Relaxed structures from a DFT study of Ge on Ga's site at the perfect screw dislocation in GaAs (F-43m)

They can include metastable forms and reference structures, such as a clean host or a free molecule. Learned potentials proposed many of the starting structures, and made any amorphous part.

The defect in the dipole's cell (As288Ga287Ge, charge -1), relaxed in r2SCAN:
576
Lattice="21.2493 -19.6576 2.0034 20.655 19.6576 -2.0062 0 0 16.0337" pbc="T T T"
Ga 30.109 10.238 -0.962
Ga 13.839 6.896 -0.68
As 13.842 9.347 -0.749
As 27.773 9.484 -0.744
As 25.467 6.184 -0.554
Ga 16.157 10.179 -0.597
Ga 23.128 10.259 -0.562
As 16.156 12.631 -0.558
Ga 25.432 13.559 -0.585
As 18.512 6.123 -0.504
Ga 20.822 6.965 -0.486
As 20.814 9.419 -0.525
As 23.119 12.715 -0.5
Ga 18.463 13.474 -0.469
Ga 18.539 3.672 -0.362
As 18.44 15.926 -0.317
Ga 20.736 16.781 -0.287
Ga 40.725 0.394 0.039
As 20.653 19.229 -0.013
Ga 5.789 0.484 0.119
Ga 29.939 0.615 0.142
Ga 14.123 -2.953 0.382
As 5.687 2.924 0.389
Ga 28.006 -2.863 0.476
Ga 35.966 3.594 0.452
As 33.656 2.726 0.627
Ga 8.002 3.7 0.62
As 11.855 -3.88 0.696
As 8.009 6.166 0.731
As 30.404 -6.958 0.82
Ga 11.813 -6.295 0.778
Ga 31.291 6.944 0.918
As 10.335 9.409 0.976
As 31.291 9.406 0.99
As 9.462 -6.964 1.126
Ga 10.329 6.95 1.058
Ga 32.731 -6.198 1.156
As 32.74 -3.751 1.176
As 28.934 6.25 1.217
Ga 12.665 10.192 1.208
As 12.726 2.788 1.328
Ga 29.002 3.826 1.289
Ga 26.618 10.284 1.305
As 15.017 6.093 1.371
As 17.326 9.379 1.426
As 24.3 9.452 1.428
As 26.618 12.745 1.373
Ga 14.977 13.458 1.428
Ga 7.042 -2.767 1.534
Ga 15.03 3.637 1.518
As 21.992 6.157 1.529
Ga 17.332 6.925 1.475
Ga 24.305 6.996 1.457
Ga 19.638 10.218 1.478
As 19.627 12.671 1.531
Ga 21.935 13.513 1.528
As 4.742 -3.639 1.592
Ga 35.037 -2.931 1.572
As 26.664 2.91 1.58
As 10.712 -0.565 1.662
As 19.71 2.851 1.681
Ga 22.01 3.704 1.67
As 21.9 15.965 1.688
Ga 12.945 0.373 1.917
Ge 26.623 0.438 1.891
As 17.502 -0.454 2.024
As 34.867 -0.504 1.962
As 24.339 -0.399 1.96
Ga 37.186 0.348 2.023
Ga 2.275 0.436 2.015
Ga 19.793 0.405 1.973
As 6.959 -0.331 2.102
As 20.001 -16.813 2.308
Ga 22.302 -15.959 2.317
As 22.205 -3.684 2.281
Ga 17.571 -2.906 2.273
Ga 24.523 -2.866 2.323
As 22.279 -13.504 2.45
As 19.926 -6.987 2.44
Ga 22.238 -6.144 2.441
As 15.27 -3.753 2.404
As 37.148 2.795 2.41
Ga 4.53 3.732 2.411
Ga 17.62 -12.752 2.501
Ga 24.589 -12.667 2.518
As 17.619 -10.289 2.548
As 24.588 -10.21 2.544
Ga 19.933 -9.447 2.494
Ga 15.28 -6.208 2.542
As 15.305 -13.592 2.603
As 26.904 -6.918 2.591
As 29.268 -3.652 2.555
Ga 10.613 -2.912 2.616
Ga 30.18 0.604 2.611
Ga 26.9 -9.369 2.671
As 9.175 3.016 2.721
Ga 12.967 -9.482 2.768
As 12.97 -7.03 2.778
Ga 29.232 -6.104 2.761
Ga 32.484 3.631 2.775
As 32.48 6.099 2.852
Ga 30.117 10.24 3.05
Ga 31.604 -2.855 3.124
Ga 9.075 0.611 3.07
As 11.522 6.115 3.131
As 33.912 -7.018 3.2
Ga 8.292 -6.099 3.196
As 30.146 2.971 3.232
Ga 11.522 3.648 3.226
Ga 13.841 6.926 3.331
Ga 27.796 6.996 3.289
As 13.832 9.384 3.261
As 27.787 9.455 3.277
As 8.317 -3.628 3.368
As 25.478 6.172 3.447
Ga 16.152 10.197 3.411
Ga 23.124 10.251 3.447
As 16.143 12.65 3.448
Ga 25.427 13.551 3.415
As 18.504 6.113 3.503
Ga 20.816 6.958 3.523
As 20.81 9.413 3.481
As 23.115 12.707 3.505
Ga 18.452 13.487 3.54
As 36.21 -3.752 3.577
As 16.218 2.811 3.581
Ga 18.528 3.658 3.649
Ga 25.491 3.715 3.599
Ga 38.507 -2.908 3.701
Ga 3.543 -2.833 3.655
As 23.186 2.886 3.691
As 18.422 15.94 3.692
Ga 20.721 16.79 3.724
As 28.006 -0.275 3.822
As 38.428 -0.46 3.973
As 3.385 -0.394 3.999
As 20.979 -0.426 3.988
Ga 16.263 0.372 3.965
Ga 23.26 0.444 3.986
Ga 40.72 0.394 4.018
As 20.631 19.238 4.003
As 31.479 -0.682 4.109
As 13.936 -0.482 4.068
Ga 33.71 0.259 4.105
Ga 5.651 0.441 4.08
As 23.476 -16.772 4.296
Ga 18.802 -16.013 4.343
As 18.742 -3.728 4.289
Ga 21.043 -2.877 4.26
Ga 18.763 -6.183 4.439
As 25.725 -3.632 4.38
Ga 14.079 -2.927 4.389
Ga 28.044 -2.759 4.413
As 5.709 2.91 4.397
As 18.792 -13.552 4.484
As 25.761 -13.472 4.528
Ga 21.104 -12.704 4.463
As 21.103 -10.244 4.5
Ga 23.419 -9.4 4.532
As 16.455 -7.024 4.53
As 23.417 -6.94 4.469
Ga 35.937 3.591 4.483
Ga 16.457 -9.48 4.57
Ga 25.737 -6.096 4.554
Ga 14.145 -12.769 4.657
Ga 28.075 -12.646 4.696
As 14.147 -10.314 4.721
As 28.08 -10.193 4.698
As 11.746 -3.664 4.681
As 33.638 2.724 4.677
Ga 7.996 3.839 4.679
As 30.418 -6.943 4.833
Ga 11.76 -6.15 4.778
As 7.988 6.261 4.753
Ga 30.405 -9.396 4.925
Ga 31.295 6.922 4.929
As 10.339 9.428 4.983
As 31.291 9.389 4.996
As 9.453 -6.951 5.142
Ga 10.333 6.971 5.063
Ga 32.76 -6.202 5.187
As 32.758 -3.786 5.205
As 28.977 6.128 5.241
Ga 12.664 10.211 5.238
Ga 26.609 10.285 5.302
As 12.718 2.737 5.364
Ga 29.005 3.646 5.376
As 15.012 6.075 5.373
As 17.324 9.376 5.427
As 24.298 9.44 5.43
As 26.602 12.738 5.378
Ga 7.06 -2.808 5.507
Ga 15.026 3.612 5.531
As 21.99 6.153 5.532
Ga 17.327 6.919 5.481
Ga 24.306 6.981 5.461
Ga 19.638 10.218 5.483
As 19.631 12.674 5.531
Ga 14.979 13.461 5.453
Ga 21.941 13.519 5.531
As 4.747 -3.654 5.591
Ga 35.037 -2.93 5.594
As 26.666 2.912 5.601
Ga 9.038 0.56 5.675
As 19.712 2.848 5.682
Ga 22.014 3.702 5.675
As 21.912 15.975 5.686
Ga 19.79 0.399 5.939
Ga 26.788 0.471 5.856
As 17.505 -0.463 5.963
As 35.028 -0.5 6.017
As 6.832 -0.387 6.03
As 24.471 -0.385 5.986
Ga 37.285 0.347 6.031
Ga 12.848 0.331 6.13
Ga 2.269 0.439 6.056
As 19.994 -16.813 6.309
Ga 22.297 -15.963 6.317
As 22.218 -3.685 6.295
Ga 17.563 -2.911 6.265
Ga 24.527 -2.832 6.328
As 15.264 -3.762 6.383
As 37.171 2.796 6.413
Ga 4.526 3.732 6.39
As 22.284 -13.506 6.454
Ga 17.613 -12.751 6.514
Ga 24.595 -12.659 6.525
Ga 19.931 -9.445 6.505
As 19.928 -6.986 6.454
Ga 15.277 -6.217 6.535
Ga 22.241 -6.142 6.451
As 15.301 -13.594 6.626
As 17.619 -10.288 6.562
As 24.594 -10.203 6.55
As 26.918 -6.909 6.596
As 29.269 -3.592 6.562
Ga 12.961 -9.488 6.742
Ga 26.914 -9.369 6.672
As 12.96 -7.031 6.725
As 9.169 2.874 6.652
Ga 29.239 -6.054 6.757
Ga 10.61 -3.015 6.827
Ga 32.424 3.585 6.822
As 32.461 6.072 6.873
Ga 31.61 -2.814 7.138
As 10.695 -0.589 7.082
As 31.706 -0.403 7.117
As 11.507 6.109 7.132
Ga 30.11 10.23 7.051
As 33.91 -6.996 7.247
Ga 8.27 -6.109 7.213
Ga 11.478 3.647 7.199
Ga 27.788 7.006 7.248
Ga 13.839 6.899 7.332
As 13.843 9.351 7.258
As 27.781 9.458 7.262
As 8.273 -3.651 7.405
As 30.122 2.804 7.382
Ga 16.157 10.182 7.418
Ga 23.129 10.257 7.448
Ga 25.432 13.561 7.425
As 18.513 6.122 7.507
As 25.475 6.174 7.455
Ga 20.823 6.964 7.527
As 20.814 9.418 7.486
As 16.157 12.634 7.454
As 23.119 12.715 7.511
Ga 18.463 13.477 7.546
As 36.209 -3.75 7.602
As 16.241 2.814 7.593
Ga 25.497 3.718 7.609
Ga 38.503 -2.905 7.726
Ga 3.558 -2.823 7.654
As 23.184 2.885 7.693
Ga 18.539 3.67 7.651
As 18.441 15.93 7.694
Ga 20.738 16.784 7.727
Ga 23.24 0.435 7.934
As 38.432 -0.457 8.021
As 3.483 -0.38 8.009
As 20.941 -0.422 7.981
As 27.832 -0.379 7.982
Ga 16.428 0.379 7.96
Ga 40.713 0.397 8.046
As 20.655 19.234 7.993
As 14.186 -0.505 8.051
Ga 33.762 0.281 8.105
Ga 5.785 0.485 8.132
As 23.47 -16.767 8.305
As 18.726 -3.722 8.293
Ga 21.029 -2.871 8.257
Ga 18.812 -16.003 8.35
Ga 18.752 -6.179 8.445
As 25.706 -3.658 8.39
Ga 14.122 -2.955 8.396
As 5.686 2.925 8.403
As 18.801 -13.546 8.49
As 25.764 -13.468 8.538
Ga 21.11 -12.703 8.467
As 21.107 -10.246 8.506
Ga 23.419 -9.405 8.54
As 16.44 -7.018 8.539
As 23.413 -6.95 8.478
Ga 28.021 -2.801 8.457
Ga 35.973 3.615 8.478
Ga 16.444 -9.478 8.579
Ga 25.728 -6.109 8.558
Ga 30.054 0.474 8.559
Ga 8.001 3.701 8.635
Ga 14.122 -12.762 8.669
Ga 28.071 -12.622 8.738
As 14.124 -10.292 8.729
As 28.081 -10.172 8.722
As 11.854 -3.882 8.71
As 33.686 2.747 8.686
As 8.009 6.167 8.745
As 30.415 -6.92 8.836
Ga 11.812 -6.298 8.793
Ga 30.412 -9.384 8.935
Ga 31.293 6.95 8.929
As 10.337 9.411 8.988
As 31.293 9.412 9.007
As 9.461 -6.97 9.14
Ga 10.329 6.95 9.072
Ga 32.73 -6.119 9.208
As 28.943 6.258 9.242
Ga 12.672 10.177 9.219
As 32.716 -3.649 9.265
As 12.726 2.785 9.342
Ga 28.969 3.833 9.309
Ga 26.618 10.285 9.304
As 15.02 6.087 9.38
As 17.329 9.375 9.438
As 24.3 9.454 9.437
As 26.618 12.746 9.38
Ga 7.041 -2.766 9.547
Ga 15.031 3.632 9.529
As 21.993 6.156 9.538
Ga 17.334 6.921 9.488
Ga 24.306 6.998 9.462
Ga 19.641 10.216 9.491
As 19.632 12.669 9.542
Ga 14.991 13.442 9.452
Ga 21.939 13.512 9.541
As 4.741 -3.638 9.604
Ga 35.04 -2.929 9.619
As 26.673 2.907 9.605
As 10.712 -0.566 9.676
As 19.709 2.85 9.69
Ga 22.011 3.7 9.674
As 21.905 15.965 9.7
Ga 12.947 0.371 9.93
Ga 26.611 0.436 9.907
As 17.498 -0.455 10.031
As 34.991 -0.491 10.047
As 24.339 -0.398 9.993
Ga 2.276 0.438 10.026
Ga 19.789 0.403 9.971
As 6.957 -0.331 10.114
Ga 37.273 0.374 10.072
As 20.001 -16.809 10.318
Ga 22.302 -15.955 10.329
As 22.198 -3.693 10.295
Ga 17.569 -2.906 10.284
Ga 24.5 -2.839 10.326
As 15.269 -3.752 10.418
As 37.182 2.819 10.424
Ga 4.53 3.732 10.425
As 22.282 -13.5 10.464
Ga 17.626 -12.742 10.518
Ga 24.593 -12.661 10.533
Ga 19.934 -9.445 10.509
As 19.923 -6.989 10.456
Ga 22.233 -6.146 10.455
As 15.315 -13.577 10.624
As 17.622 -10.283 10.564
As 24.595 -10.202 10.56
As 26.916 -6.898 10.61
Ga 15.28 -6.207 10.556
As 29.27 -3.606 10.603
Ga 10.613 -2.912 10.63
Ga 26.909 -9.353 10.687
As 9.173 3.014 10.736
Ga 12.967 -9.478 10.782
As 12.97 -7.027 10.794
Ga 29.248 -6.075 10.781
Ga 32.492 3.655 10.778
As 32.477 6.119 10.873
Ga 9.074 0.61 11.084
Ga 29.964 0.658 11.051
As 11.523 6.109 11.145
Ga 30.116 10.252 11.06
As 33.929 -7.035 11.204
Ga 8.291 -6.098 11.208
Ga 11.522 3.644 11.24
Ga 31.587 -2.887 11.318
As 30.129 3.066 11.303
Ga 13.846 6.909 11.343
Ga 27.776 7.036 11.283
As 13.842 9.362 11.268
As 27.781 9.485 11.286
As 8.316 -3.626 11.382
Ga 16.16 10.182 11.427
Ga 25.429 13.55 11.427
As 18.505 6.111 11.517
As 25.467 6.194 11.463
Ga 20.817 6.958 11.532
As 20.811 9.412 11.495
Ga 23.126 10.251 11.459
As 16.158 12.634 11.466
As 23.117 12.706 11.519
As 36.236 -3.767 11.596
As 16.216 2.811 11.597
Ga 25.481 3.739 11.573
Ga 18.465 13.477 11.557
Ga 38.53 -2.911 11.724
Ga 3.546 -2.832 11.669
As 23.177 2.893 11.698
Ga 18.527 3.657 11.659
As 18.441 15.93 11.709
Ga 20.736 16.786 11.741
As 27.861 -0.33 11.942
As 38.488 -0.461 12.008
As 3.385 -0.394 12.012
As 20.941 -0.427 12.001
Ga 16.265 0.373 11.978
Ga 23.209 0.443 11.958
Ga 40.767 0.398 12.046
As 20.653 19.234 12.033
As 13.937 -0.481 12.083
Ga 5.651 0.44 12.095
Ga 33.906 0.361 12.122
As 23.477 -16.771 12.309
As 18.733 -3.729 12.304
Ga 21.031 -2.876 12.267
As 31.655 -0.558 12.331
Ga 18.83 -15.998 12.36
As 25.693 -3.64 12.392
Ga 14.08 -2.925 12.404
As 5.707 2.908 12.413
As 18.804 -13.54 12.5
As 25.761 -13.472 12.544
Ga 21.113 -12.698 12.479
As 21.106 -10.241 12.515
Ga 23.42 -9.401 12.547
As 16.453 -7.021 12.547
As 23.411 -6.943 12.484
Ga 18.76 -6.183 12.454
Ga 27.998 -2.768 12.452
Ga 35.991 3.628 12.491
Ga 16.458 -9.476 12.586
Ga 25.726 -6.099 12.568
Ga 14.148 -12.758 12.671
Ga 28.074 -12.65 12.711
As 14.147 -10.305 12.738
As 28.078 -10.198 12.714
As 11.746 -3.66 12.697
As 33.687 2.786 12.68
Ga 7.994 3.834 12.695
Ga 11.761 -6.145 12.794
As 7.986 6.255 12.769
Ga 30.405 -9.413 12.941
As 30.414 -6.958 12.851
Ga 31.286 6.951 12.936
As 10.341 9.411 12.997
As 31.29 9.412 13.012
Ga 10.333 6.957 13.078
As 9.453 -6.941 13.157
Ga 32.771 -6.288 13.195
As 32.808 -3.871 13.246
Ga 12.675 10.166 13.247
Ga 28.943 3.776 13.347
As 28.945 6.222 13.257
Ga 26.605 10.297 13.32
As 12.719 2.736 13.382
As 15.013 6.072 13.393
As 17.328 9.37 13.447
As 26.601 12.747 13.397
Ga 7.061 -2.808 13.523
As 21.986 6.16 13.549
Ga 17.33 6.914 13.499
Ga 24.299 6.992 13.477
As 24.295 9.449 13.452
Ga 19.641 10.213 13.501
Ga 14.99 13.439 13.465
Ga 21.946 13.515 13.55
As 4.748 -3.654 13.605
Ga 35.08 -2.961 13.611
As 26.637 2.939 13.595
Ga 15.028 3.61 13.55
As 19.636 12.669 13.552
Ga 9.039 0.559 13.691
As 19.706 2.851 13.699
Ga 22.004 3.709 13.675
As 21.917 15.971 13.707
Ga 26.649 0.497 13.863
As 17.496 -0.461 13.986
As 35.125 -0.516 14.004
As 6.831 -0.387 14.046
As 24.377 -0.387 13.984
Ga 19.776 0.402 13.956
Ga 12.851 0.332 14.148
Ga 2.284 0.436 14.079
Ga 37.37 0.365 14.061
As 20.012 -16.811 14.327
Ga 22.309 -15.961 14.336
As 22.2 -3.688 14.308
Ga 17.562 -2.909 14.282
Ga 24.501 -2.832 14.336
As 15.263 -3.759 14.401
As 37.193 2.804 14.427
Ga 4.528 3.728 14.41
As 22.287 -13.505 14.472
Ga 17.629 -12.737 14.529
Ga 24.597 -12.664 14.543
Ga 19.935 -9.442 14.521
As 19.925 -6.985 14.47
Ga 22.236 -6.144 14.466
As 15.317 -13.568 14.641
As 17.623 -10.279 14.578
As 24.589 -10.21 14.567
As 26.9 -6.931 14.611
Ga 15.279 -6.213 14.553
As 29.22 -3.646 14.584
Ga 26.908 -9.387 14.69
As 12.961 -7.023 14.742
As 9.169 2.872 14.67
Ga 12.964 -9.478 14.758
Ga 29.222 -6.11 14.784
Ga 10.611 -3.013 14.845
Ga 32.45 3.634 14.801
As 31.635 -0.591 14.906
As 32.459 6.104 14.878
Ga 31.572 -3.024 15.135
As 10.696 -0.587 15.1
As 33.93 -7.052 15.249
Ga 8.271 -6.105 15.231
Ga 11.478 3.645 15.218
As 11.507 6.106 15.151
As 30.107 2.923 15.289
Ga 27.769 7.042 15.276
As 8.274 -3.648 15.423
As 36.231 -3.77 15.618
As 16.241 2.817 15.616
Ga 25.469 3.727 15.594
Ga 38.523 -2.915 15.737
Ga 3.563 -2.827 15.674
As 23.165 2.899 15.707
As 27.731 -0.418 15.939
Ga 33.786 0.301 15.936
Ga 23.204 0.455 15.93
As 3.489 -0.383 16.034
As 20.922 -0.421 16.011
Ga 16.428 0.381 15.986
As 14.187 -0.503 16.073
As 38.449 -0.471 16.056
As 23.473 -16.77 16.326
As 18.723 -3.721 16.313
Ga 21.026 -2.872 16.276
Ga 18.834 -15.998 16.369
As 25.685 -3.67 16.394
As 18.806 -13.543 16.507
Ga 21.114 -12.702 16.485
As 21.105 -10.246 16.523
As 23.405 -6.954 16.493
Ga 18.753 -6.178 16.464
As 25.762 -13.474 16.557
Ga 16.447 -9.474 16.597
Ga 23.417 -9.409 16.558
As 16.441 -7.016 16.557
Ga 25.721 -6.126 16.577
Ga 14.131 -12.751 16.683
As 14.126 -10.285 16.745
As 28.074 -10.187 16.74
Ga 28.069 -12.633 16.756
Ga 30.408 -9.414 16.951
